Calculated properties

Within r²SCAN, the (100) face of orthorhombic MgS<sub>5</sub>Zn<sub>4</sub> (space group Cmc2<sub>1</sub>) is found to have an ionization potential (IP) of 6.47 eV.